DFT results

Calculations on Hf2Mn3Co (space group R-3m) with DFT (r2SCAN) yield a shear modulus of 87 GPa and a modulus of elasticity of 211 GPa.